First-principles data

r²SCAN predicts that cubic ZrFe$_{2}$Sn in Fm$\bar{3}$m (remark: doubtful: a missing or small moment may come from starting with too little spin, or none) has a calculated smallest direct gap of 0.456 eV.
GFN1-xTB (tight binding) gives In7P5As2 in I-4m2 (+4.5% biaxial strain in the (100) plane) an energy relative to the unstrained cell of 34.05 meV/atom and a mean in-plane stress, positive in tension of 4.418 GPa.